First-principles data

Within SCAN, trigonal Ba₂MnO₃ (P3̄m1) is found to have a calculated electronic band gap of 1.46 eV.
monoclinic K₃Ag₂AuAs₂ (C2/m) was studied in PET-OMat-S (machine-learned potential), where its mean atomic volume equals 28.9 Å³/atom.
scheelite-type samarium arsenate (under biaxial strain of -0.8% in the (001) plane) was studied in r2SCAN, where its largest local spin magnetic moment μ_spin equals 4.930 Bohr magnetons, its strain energy per atom equals 1.393 meV per atom and its mean in-plane stress (negative in compression) equals -2.293 GPa.
triclinic Au₅LaS₄ (P1̄) was studied in PET-MAD-S 1.6 (machine-learned potential), where its ΔE_f equals -0.63 eV per atom.